DFT results

[HSE06] MgZr₂Se₄ in P2/m: calculated band gap = 0.00 eV